DFT results

| Compound | Space group | Case | Theory | Remark | Result |
|---|---|---|---|---|---|
| Co4Pd | R-3m | (11-20) surface, 5.1 Å film | PBEsol+DMFT | - | largest lasting moment of a d shell in the paramagnet 1.591 μB; largest instantaneous moment of a d shell 1.882 μB; mass enhancement of the quasiparticles 3.734 |
| Hf3Si2 | P4/mbm | palladium-for-silicon substitution, 1-in-12 replacement | HSE06 hybrid DFT | - | substitution energy 1.23 eV |
| I6VZr | P-31m | neutral iodine-site vacancy, 24-atom supercell, elemental reference states | rVV10 | not the ground state | defect formation energy 2.56 eV |
| alpha-K3NiO2 | - | silver-for-nickel substitution, 1-in-4 replacement | DFT (PBEsol) | doubtful: two programs disagree under PBEsol | net spin moment of the cell 3 μB |
| RuTi2Zn | P4/mmm | - | HSEsol | - | density of states within about 0.4 eV of the Fermi level 0.306 states/eV per atom |
| GaInN5Sc3(010) | Imm2 | 6.8 Å thick film | MS0 | - | calculated smallest direct gap 1.327 eV |
| N4NbTaV2 | P-6m2 | - | HISS+SOC | - | density of states within about 0.4 eV of the Fermi level 0.168 states/eV per atom |
| AlB2BaGaO7 | R3 | - | DFT (PBEsol) | - | volume 15.2 Å³/atom |
| GdGe2Pt2 | P4/nmm | - | DFT (PBEsol) | - | lattice constant a 4.265 Å; lattice constant c 10.05 Å; density 12.58 g/cm³; mean distance to the nearest neighbour 2.614 Å; shortest distance between two atoms 2.412 Å |
| TaNb5As2P4 | Cm | - | DFT (PBEsol) | - | density of states within about 0.4 eV of the Fermi level 0.245 states/eV per atom |
| MgCd2S3 | Cmc21 | (100) surface, 6.1 Å film | HSEsol+SOC | - | calculated band gap 3.37 eV |
| N2OSnTi4(11-20) | P-6m2 | 6.1 Å thick film | HSE06 hybrid DFT | - | work function 3.53 eV |
| AsOYZn | R-3m | - | HSE06 hybrid DFT | - | energy of formation -1.97 eV/atom |
| Ag2Cu3 | P4/nmm | - | HSE06 hybrid DFT | - | density of states within about 0.2 eV of the Fermi level 0.255 states/eV per atom |
| MoN4Ti4 | I4/m | - | r2SCAN+SOC | doubtful: it includes the strain energy of another functional's geometry | energy of formation -1.64 eV/atom |
| Ag5InSr | - | slab cut parallel to the (100) plane, thickness ≈ 7 Å, Li substituted for the outermost Ag | DFT-LDA | - | work function 2.94 eV |